DFT results

| compound | case | method | remark | result |
|---|---|---|---|---|
| the reaction CH3N* → CH3* + N* on Ni/Si-terminated NiSi(010) (axes b < a < c) | - | RPBE//rev-vdW-DF2 | - | activation barrier from the adsorbed reactant 1.79 eV |
| decomposition of adsorbed CHCHCCHCHC to adsorbed CHCCHCHC and adsorbed CH on the Pt(111) surface | - | rev-vdW-DF2 | this method missed its lab check | activation barrier from the adsorbed reactant 1.01 eV |
| Co(CO)₄* → Co(CO)₃* + CO* over CoSi(100) terminated by Co and Si, H precoverage 12.8 nm⁻² | simulation cell of 1.17 nm² in the surface plane | RPBE//rev-vdW-DF2 | the layer rearranges into a higher form than its reference, and a lower one may exist; it may split as it lands; further bonds break past the saddle; the reactant is unbound in this method, so this means little | activation barrier from the adsorbed reactant 0.44 eV |
| reaction IrF6* → IrF5* + F* on Si-terminated IrSi(011) (axes b < a < c) precovered with 3.8 N(CH3)2 per nm² | simulation cell of 1.57 nm² in the surface plane | RPBE//rev-vdW-DF2 | the layer rearranges into a higher form than its reference, and a lower one may exist | activation barrier from the adsorbed reactant 0.73 eV |
| dissociation of adsorbed CH₃OH into adsorbed CH₃ and OH on Ir(111) with 1.9 cyclopentadienyl (Cp) per nm² already adsorbed | simulation cell of 1.61 nm² in the surface plane | r2SCAN+rVV10//rev-vdW-DF2 | the same calculation in rev-vdW-DF2 missed its lab check on clean surfaces' barriers; the layer has a lower arrangement that the search missed | activation barrier from the adsorbed reactant 1.90 eV; reverse activation barrier from the separately adsorbed products 2.28 eV; energy of the transition state relative to the gas-phase reactant 1.27 eV |
| reaction Ru(CH3)Cp(CO)2* → Ru(CH3)Cp(CO)* + CO* on Ru(0001) precovered with 1.9 (Cp) per nm² | simulation cell of 1.59 nm² in the surface plane | optB88-vdW//rev-vdW-DF2 | the same calculation in rev-vdW-DF2 missed its lab check on clean surfaces' barriers | activation barrier from the adsorbed reactant 0.18 eV; energy of the transition state relative to the gas-phase reactant -2.56 eV |
| SiH₃CH₃(ads) → SiH₂CH₃(ads) + H(ads) on TaSi₂(101̄2) (Si termination, Ta precoverage 17.7 nm⁻²) | simulation cell of 1.53 nm² in the surface plane | RPBE//rev-vdW-DF2 | it may split as it lands; the layer has a lower arrangement that the search missed; further bonds break past the saddle | activation barrier from the adsorbed reactant 0.40 eV |
| the reaction AlH3(N(CH3)3)* → AlH3* + N(CH3)3* on Al-terminated RuAl(100) precovered with 1.9 dmbd per nm² | 1.61 nm² cell, dmbd: 2,3-dimethylbutadiene | r2SCAN+rVV10//rev-vdW-DF2 | the same calculation in rev-vdW-DF2 missed its lab check on clean surfaces' barriers; only an estimate, as no saddle converged | activation barrier from the adsorbed reactant 1.26 eV; energy of the transition state relative to the gas-phase reactant -0.97 eV |
| CH₃CH₂C_ads → CH₃CHC_ads + H_ads on silicon-terminated Mo₅Si₃(110) | - | RPBE//rev-vdW-DF2 | - | activation barrier from the adsorbed reactant 0.56 eV |
| reaction Si(CH3)3(OCH(CH2N(CH3)2)(CH3))* → Si(CH3)2(OCH(CH2N(CH3)2)(CH3))* + CH3* on Cu(111) | - | rev-vdW-DF2 | this method missed its lab check | activation barrier from the adsorbed reactant 1.75 eV; energy of the transition state relative to the gas-phase reactant 0.81 eV |
| F elimination from adsorbed SiF₂CH₃ to adsorbed SiFCH₃ on Si-terminated ZrSi₂(021) (lattice axes c < a < b) | - | rev-vdW-DF2 | this method missed its lab check | activation barrier from the adsorbed reactant 1.06 eV |
| SiClF₃* dissociation to SiClF₂* + F* on the CoSi₂(110) surface exposing both Co and Si | - | r2SCAN+rVV10//rev-vdW-DF2 | the same calculation in rev-vdW-DF2 missed its lab check; DFT didn't follow the whole path | activation barrier from the adsorbed reactant 0.83 eV; energy of the transition state relative to the gas-phase reactant 0.46 eV |
| CH₃OH* dissociation to CH₃* + OH* on NiAl(100)-Al | - | optB88-vdW//rev-vdW-DF2 | the same calculation in rev-vdW-DF2 missed its lab check | activation barrier from the adsorbed reactant 0.90 eV; energy of the transition state relative to the gas-phase reactant -0.16 eV |
| surface reaction CH₂CHCHN(CH₂)CH₂(a) → CH₂NCH₂(a) + CH₂CHCH(a) on Si-terminated NiSi₂(111) with O preadsorbed at 7.8 atoms nm⁻² | simulation cell of 1.15 nm² in the surface plane | rev-vdW-DF2 | this method missed its lab check on clean surfaces' barriers; the surface itself rearranges; the layer rearranges into a lower form than its reference; an adsorbed state may be short-lived; the layer has a lower arrangement that the search missed; counts from the reactant's rearranged layer; the search may have missed a lower arrangement of the layer; may include a further rebuilding of the surface | activation barrier from the adsorbed reactant 1.56 eV |
| the reaction Rh(EtCp)(chd)* → Rh(cyclo[CH2CHCHCHCHCH])(EtCp)* + H* on Rh(111) precovered with 1.3 (EtCp) per nm² | 1.57 nm² cell, chd: 1,3-cyclohexadiene | RPBE//rev-vdW-DF2 | the reactant is unbound in this method, so this means little | activation barrier from the adsorbed reactant 0.67 eV |
| the reaction SiH3CH3* → CH3* + SiH3* on Si-terminated tetragonal MoSi2(112) precovered with 6.5 Br per nm² | 1.24 nm² cell | RPBE//rev-vdW-DF2 | the surface itself rearranges; the layer has a lower arrangement that the search missed; the layer rearranges into a higher form than its reference, and a lower one may exist; the reactant is unbound in this method, so this means little | activation barrier from the adsorbed reactant 3.38 eV |
| reaction Zr(CH3C(CH2)CH3)CpCl2* → ZrCpCl2* + CH3C(CH2)CH3* on Al-terminated D023-ZrAl3(110) | - | r2SCAN+rVV10//rev-vdW-DF2 | the same calculation in rev-vdW-DF2 missed its lab check; a bond is so stretched that an adsorbate may be little more than its pieces | activation barrier from the adsorbed reactant 0.37 eV |
| the reaction H2* → 2 H* on Al/Cu-terminated θ-CuAl2(101) | - | RPBE//rev-vdW-DF2 | only an estimate, as no saddle converged | activation barrier from the adsorbed reactant 0.82 eV; energy of the transition state relative to the gas-phase reactant 0.83 eV |
| TiF₃* dissociation to TiF₂* + F* on the Ti₅Si₃(0001) surface exposing both Si and Ti | - | r2SCAN+rVV10//rev-vdW-DF2 | the same calculation in rev-vdW-DF2 missed its lab check; run without spin, with rev-vdW-DF2's change with spin added; the program warned about an electronic state | activation barrier from the adsorbed reactant 0.66 eV |
| reaction SiH3CH3* → SiH2CH3* + H* on Si-terminated MnP-type RhSi(011) (axes b < a < c) precovered with 4.4 PF3 per nm² | simulation cell of 1.58 nm² in the surface plane | RPBE//rev-vdW-DF2 | the reactant is unbound in this method, so this means little | activation barrier from the adsorbed reactant 0.76 eV |
| cleavage of Si₃H₈* into SiH₃SiHSiH₃* + H* on a Mo₃Si(110) slab terminated by Si and pre-covered by 3.7 N(CH₃)₂ per nm² | simulation cell of 1.35 nm² in the surface plane | optB88-vdW//rev-vdW-DF2 | the same calculation in rev-vdW-DF2 missed its lab check on clean surfaces' barriers; the layer rearranges into a higher form than its reference, and a lower one may exist; an adsorbate has partly split; the search may have missed a lower arrangement of the layer | activation barrier from the adsorbed reactant 0.17 eV; reverse activation barrier from the separately adsorbed products 0.59 eV |
| reaction Ti(N(CH3)2)3(Cp)* → Ti(CH3NCH2)(N(CH3)2)2(Cp)* + H* on Si-terminated C54-TiSi2(111) precovered with 8.8 Cl per nm² | simulation cell of 1.82 nm² in the surface plane | rev-vdW-DF2 | this method missed its lab check on clean surfaces' barriers; the surface itself rearranges; the layer rearranges into a lower form than its reference; an adsorbed state may be short-lived; counts from the reactant's rearranged layer; may include a further rebuilding of the surface; only an estimate, as no saddle converged | activation barrier from the adsorbed reactant 0.33 eV |
| the reaction Al(N(CH3)2)(dmap)* → Al(N(CH3)2)* + dmap* on Al/Cu-terminated η2-CuAl(001) (axes b < c < a) | dmap: 1-dimethylamino-2-propoxide | rev-vdW-DF2 | this method missed its lab check | activation barrier from the adsorbed reactant 1.88 eV |
| OH* decomposition into H* + O* on aluminum/rhodium-terminated RhAl(110) with 8.9 O per nm² already adsorbed | simulation cell of 1.01 nm² in the surface plane | optB88-vdW//rev-vdW-DF2 | the same calculation in rev-vdW-DF2 missed its lab check on clean surfaces' barriers; the surface itself rearranges; the barrier may be too high, as the path starts above the reactants' lowest state; the layer rearranges into a higher form than its reference, and a lower one may exist; may include a further rebuilding of the surface | activation barrier from the adsorbed reactant 1.33 eV |
| CH₂OH* dissociation to CH₂* + OH* on Ni₂Al₃(101̄1)-Al | - | r2SCAN+rVV10//rev-vdW-DF2 | the same calculation in rev-vdW-DF2 missed its lab check | activation barrier from the adsorbed reactant 0.61 eV |
| decomposition of adsorbed W(CH₃)₂(CH) to adsorbed W(CH₃)(CH) and adsorbed CH₃ on the W(110) surface | - | r2SCAN+rVV10//rev-vdW-DF2 | the same calculation in rev-vdW-DF2 missed its lab check; an earlier saddle may be higher | activation barrier from the adsorbed reactant 0.56 eV |
| the reaction Sc(N(CH3)2)3* → Sc(CH3NCH2)(N(CH3)2)2* + H* on Al/Sc-terminated Al3Sc(111) precovered with 5.4 C2H5 per nm² | 2.03 nm² cell | optB88-vdW//rev-vdW-DF2 | the same calculation in rev-vdW-DF2 missed its lab check on clean surfaces' barriers; the barrier may be too high, as the path starts above the reactants' lowest state | activation barrier from the adsorbed reactant 1.24 eV; energy of the transition state relative to the gas-phase reactant 0.04 eV |
| H₂* dissociation to 2 H* on tetragonal-phase WSi₂(112) (Si-terminated, 7.2 F/nm² precoverage) | simulation cell of 1.24 nm² in the surface plane | r2SCAN+rVV10//rev-vdW-DF2 | the same calculation in rev-vdW-DF2 missed its lab check on clean surfaces' barriers; the surface itself rearranges; may include a further rebuilding of the surface | activation barrier from the adsorbed reactant 0.93 eV; reverse activation barrier from the separately adsorbed products 1.61 eV; energy of the transition state relative to the gas-phase reactant 0.84 eV; energy of the transition state less that on the clean surface, both relative to the gas 0.29 eV |
| reaction Hf(CH3)2Cp2* → Hf(cyclo[CCHCHCHCH])(CH3)2(Cp)* + H* on Hf/N-terminated HfN(100) | - | rev-vdW-DF2 | this method missed its lab check; an adsorbed state has a lower form, perhaps behind a barrier; the saddle has no imaginary mode on a rigid slab | activation barrier from the adsorbed reactant 0.67 eV |
| surface reaction CH₃CH₂OH_ads → CH₂CH₂OH_ads + H_ads on Mo(110) with 2.9 × 10¹⁴ cm⁻² of preadsorbed (CH₃)₃CN | simulation cell of 1.75 nm² in the surface plane | RPBE//rev-vdW-DF2 | the reactant is unbound in this method, so this means little | activation barrier from the adsorbed reactant 1.39 eV |
| reaction TiCpCl3* → TiCpCl2* + Cl* on Al-terminated Al3Ti(110) precovered with 17.1 H per nm² | simulation cell of 1.4 nm² in the surface plane | RPBE//rev-vdW-DF2 | the layer rearranges into a higher form than its reference, and a lower one may exist; the search may have missed a lower arrangement of the layer; the reactant is unbound in this method, so this means little | activation barrier from the adsorbed reactant 0.10 eV |
| elementary step AlI* → Al* + I* on the mixed Al/Co-terminated CoAl(110) surface bearing 6.6 pre-adsorbed O per nm² | simulation cell of 0.91 nm² in the surface plane | RPBE//rev-vdW-DF2 | - | activation barrier from the adsorbed reactant 0.98 eV; reverse activation barrier from the separately adsorbed products 0.31 eV |